According to a mean-field microkinetic model on optB88-vdW//rev-vdW-DF2 (worse than guessing on published processes), the Ru(acac)3–O2–H2 thermal ALD process for Ru on Ru(10-15) (doses: 10 Pa for 2 s then 100 Pa for 10 s then 100 Pa for 10 s, with 5 s purges, acac: acetylacetonate) (remark: this model missed its lab check; every site acts as a step edge in the model; the precursor already loosens a ligand as it lands; the model has no sink for the precursor's carbon, so any that stays limits growth; no growth of Ru; that may be false, as this functional puts deposition too far uphill) has a net Ru growth per cycle (100 °C) of 0.00 atoms/nm². At the ωB97X-D3(BJ) level, the gas-phase protolysis InH2F + H2 → InH3 + HF shows a In-H distance (new bond in the first product) of 1.72 Å, a In-H Mayer bond order (new bond in the first product) of 0.96, a Hirshfeld charge on the In in the first product of 0.45 e, a H-F distance (new bond in the second product) of 0.93 Å and a H-F Mayer bond order (new bond in the second product) of 0.97. At the HISS level, a V_As+2H defect near the interface of Al2O3 on In0.5Ga0.5As(001) with an As-terminated surface (in the In0.5Ga0.5As, 1.1 Å away from interface 1 with Al2O3, top (001) face, arsenic termination) (remark: one site in one model; the passivant doesn't stay bonded at the defect; its depth differs with its charge; not checked against measurements) shows a binding energy (positive if bound) relative to 2 free H atoms (charge +3 before and after) of 3.63 eV and a binding energy (positive if bound) relative to 2 free H atoms (charge +2 before and after) of 3.76 eV. According to RPBE, interstitial O at the coincidence interface of Al3Sc(111) with O-terminated α-quartz SiO2(0001) (1 solute per 0.87 nm², 3:4 surface unit cell match, twist angle 30°, SiO2 strain 1.7% and 1.7%) (remark: the same calculation in r2SCAN missed its lab check; an idealized interface, with no sites tried inside the SiO2; the partner has distorted; the fracture surfaces are metastable; may depend strongly on the coverage; a lower structure may exist; the conductor would break within itself first; the bare oxygen-rich face may have a lower form) has a Rice-Wang change in the work of separation per solute atom (negative if embrittling) (solute on the Al3Sc fracture surface) of 0.39 eV. At the r2SCAN+rVV10 level, a 4-atom Zn cluster on bare Si(100), with buckled dimers (p(2×2)) (lowest heaped or upright form) shows a shortest Zn-Zn distance within the cluster of 2.39 Å, a shortest distance to a surface Si atom of 2.42 Å, a net Bader charge on the cluster of 0.60 e, a net Hirshfeld spin moment on the cluster of 0.0 μB and an adhesion energy against the free cluster frozen in this shape (positive if bound) of 5.76 eV. At the HSE06 hybrid DFT level, a Ti dopant on a Zr site (TiZr) in baddeleyite (ZrO2) (charge -1, spin 1/2, about C1 symmetry, nucleus: Zr with 7 O at 2.06 to 2.29 Å, 3.43 Å from the atom with the most spin) (remark: hardly checked against measurements for such a metal; the isotropic part is numerically unsure by about 3 MHz; the isotropic part lacks core polarization) shows a principal ⁹¹Zr hyperfine value (smallest in size) of -3.71 MHz, a principal ⁹¹Zr hyperfine value (middle in size) of -4.18 MHz and a principal ⁹¹Zr hyperfine value (largest in size) of -4.80 MHz. According to TASK on r2SCAN geometries, Be-doped 4H-SiC (P6₃mc, 3.0×10²¹ cm⁻³, 6.25% of C sites substituted) (neutral dopant in a periodic supercell, quasi-cubic site with 4 Si neighbors, undoped r2SCAN lattice parameters, 3m site symmetry, without SOC) (remark: not checked against measurements; another form is close in energy, and other methods may prefer it; the valence band edge is ill-defined) has a computed mean energy of the minority-spin Be p level in the gap (above the valence band edge) of 0.75 eV, a computed bottom of the minority-spin Be p level in the gap (above the valence band edge) of 0.18 eV, a computed top of the minority-spin Be p level in the gap (above the valence band edge) of 1.03 eV, a filling of the minority-spin Be p level in the gap of 100 % and a share on Be of the minority-spin Be p level in the gap of 28 %. At the RPBE level, substitution of Si by Co at the coherent interface formed by C54 TiSi2(001) and the O-terminated (0001) surface of α-quartz SiO2 (area per solute 0.59 nm², commensurate at 1:1 surface cells, twist angle of 0.1°, in-plane strains of -2.9% and -3.4% in SiO2, lattice axes labelled a < b < c) (remark: the same calculation in r2SCAN missed its lab check; an idealized interface, with no sites tried inside the SiO2; may depend strongly on the coverage; the conductor would break within itself first; the fracture surfaces are metastable; the bare oxygen-rich face may have a lower form) shows a Rice-Wang change in the work of separation per solute atom (negative if embrittling) (solute on the TiSi2 fracture surface) of -0.49 eV. At the RPBE//rev-vdW-DF2 level, the surface reaction Ir(CH2CHCH2)3(ads) + O(ads) → Ir(CH2CHCH2)2(CH2CHCH)(ads) + OH(ads) on Ir(211) bearing 7.7 preadsorbed O per nm² (1.82 nm² of surface per periodic cell) (remark: a lower path, on which other bonds change too, may exist; it binds differently on the clean surface; the clean surface's cell may differ in width) shows an energy of the transition state less that on the clean surface, both relative to the gas of 5.04 eV. According to DD-PBE0 on HSE06 geometries, a Co dopant on a Ti site (CoTi) in tetragonal SrTiO3 (charge -1, spin 2, about C1 symmetry, nucleus: Ti with 6 O at 1.88 to 2.05 Å, 3.89 Å from the atom with the most spin) (remark: hardly checked against measurements for such a metal; the ground state is unsure; some of the distortion may be the host's own) has an isotropic ⁴⁷Ti hyperfine coupling a of -0.92 MHz and an axial ⁴⁷Ti hyperfine coupling b (A∥ = a + 2b) of -0.36 MHz. According to ωB97M-V//ωB97X-D3(BJ), the gas-phase protolysis ZrCl4 + CH3C(O)OH → Zr(CH3C(O)O)Cl3 + HCl (remark: this method missed its lab check on activation energies) has an activation enthalpy at 298 K (from separated reactants, singlet path) of -3.5 kJ/mol. At the LAK ΔSCF on r2SCAN geometries level, an O atom (neighbours Ga at 1.81 Å (which has 4 O), Zn at 1.92 Å (4 O), Zn at 1.97 Å (4 O)) in amorphous oxide with a metal composition of In:Ga:Zn = 1:3:6 (quenched structure 8, no defects) (remark: not checked against measurements; a learned potential made the glass) shows a core-level O 1s binding-energy shift (relative to its element's mean in the defect-free film) of -0.12 eV. According to rev-vdW-DF2, cyclo[CH2CH2CH2CH2CH2] on the Mo/Si-terminated tetragonal MoSi2(110) surface has a shortest bond from adsorbate H to surface Mo of 2.09 Å and a longest C-C bond length within the adsorbate of 1.55 Å. At the ωB97M-V//ωB97X-D3(BJ) level, the gas-phase protolysis Pt(acac)2 + CH3CH(CH3)OH → Pt(CH3CH(CH3)O)(acac) + Hacac (Hacac: acetylacetone (enol), acac: acetylacetonate) (remark: this method missed its lab check on activation energies; the saddle lies below the separated products) shows an activation enthalpy at 298 K (from separated reactants, singlet path) of 94.7 kJ/mol. According to PBEsol on HSE06 geometries, the complex formed by a C dopant on an O site and a Si dopant on a Hf site (CO–SiHf) in HfZrO4 (Pc, No. 7) (ferroelectric orthorhombic phase with alternating (001) planes of Hf and Zr, q = +1, S = 1/2, at the O site neighboring 2 Hf and 1 Zr at 2.11 Å on average, near-C1 symmetry) has a net spin on all the C atoms of 0.69 electrons, a net spin on all the Hf atoms of 0.02 electrons, a net spin on all the O atoms of 0.24 electrons, a net spin on all the Si atoms of 0.03 electrons and a net spin on all the Zr atoms of 0.02 electrons. At the r2SCAN meta-GGA level, vacancy-mediated migration of Ru in NbAl3 (I4/mmm, No. 139) (starting from Ru_Al + V_Al, lowest-energy pair with Ru moved to the Nb site) (remark: this method missed its lab check) shows an activation energy of diffusion at a fixed vacancy concentration of 1.09 eV. At the rev-vdW-DF2 level, copper cluster containing 5 atoms on alpha-cristobalite SiO2(101), single silanol density 4.9 per nm² (most favorable adsorption geometry found, cluster unreacted with the surface) (remark: the same calculation in r2SCAN+rVV10 missed its lab check; may include a change of the surface itself; the intact adatom is only metastable; the flat form isn't level) shows a binding energy per atom against isolated adatoms (positive if bound) of 1.43 eV and an energy to detach one atom as an isolated adatom of 1.66 eV. At the LAK on r2SCAN geometries level, an O atom (bonded to 1 In and 2 Zn at 1.94 to 2.15 Å) in amorphous oxide with a metal composition of In:Ga:Zn = 5:1:6 (quenched structure 7, no defects) (remark: such values missed their lab check; a learned potential made the glass) shows a quadrupole coupling C_Q of ¹⁷O of -3.16 MHz. At the rev-vdW-DF2 level, an ordered monolayer of the carboxylic acid C11H5F17O2 (R-COOH → RCOO* + H*, R = 1H,1H,2H,2H-perfluorodecyl, H* on a surface anion) on bare wurtzite ZnO(10-10) (2.98 molecules per nm², 1 per cell) (remark: this kind of calculation missed its lab check; such changes were mostly too negative) shows a change in work function on coating (the step in the vacuum level, with no band bending) of 0.42 eV. According to r2SCAN meta-GGA, interstitial H in amorphous In-Sn-Zn-O with an In:Sn:Zn atomic ratio of 4:1:1 (realization no. 5 of the 150-atom cell) (remark: a learned potential made the glass; not checked against measurements; the RPA puts such levels lower in energy) has a transition level below conduction band (+1/-1, between each charge's most stable site, counting only the hydride at -1) of -1.45 eV. According to optB88-vdW//rev-vdW-DF2, Al–Cp bond cleavage in CpAl(N(CH3)2)2* yielding Al(N(CH3)2)2* and surface-bound Cp on the Al/Ru termination of RuAl(110) (remark: this method puts whole depositions too far uphill; an adsorbate's ring lies on the surface, and has nearly left its metal) has a reaction energy (each species adsorbed separately) of 0.26 eV. According to DFT (PBEsol), the Pt monomer at an A step (square microfacet) on Zn(0001) (remark: the same calculation in r2SCAN+rVV10 missed its lab check on barriers; the adatom is metastable, as it's lower once it enters or rearranges the surface; probably depends on the cell's size) has a hopping barrier along the step's foot of 0.153 eV. According to LAK on r2SCAN geometries, an O atom (bonded to 1 In and 3 Zn; 3.85 Å from the defect) at an O vacancy holding one H (charge -1; as H on metal; the missing O was bonded to 2 In and 2 Zn; nearest metals In at 1.9 Å, Zn at 2.1 Å, Zn at 2.1 Å, In at 2.2 Å and Zn at 3.5 Å) in non-crystalline In-Zn oxide of metal composition In:Zn = 1:2 (remark: such values missed their lab check; a learned potential made the glass; it may ionize in a larger cell; metals trap two of the electrons, and in HSE06 such forms are almost never as stable as charge +1) has a quadrupole coupling C_Q of ¹⁷O of -0.77 MHz. According to r2SCAN meta-GGA, interstitial P in Ti2N (P42/mnm) (P takes a site of N and pushes that atom out, under 1 bar of P2, if no compound forms) (remark: not checked against measurements; the lowest interstitial has a host atom off its site, which may take a high barrier to reach; in the undisturbed crystal it would dissolve less, bind to vacancies more strongly and perhaps move faster) has a log10 of the solubility in P atoms per host atom (400 °C) of -2.2 and a log10 of the solubility in P atoms per host atom (800 °C) of -3.1.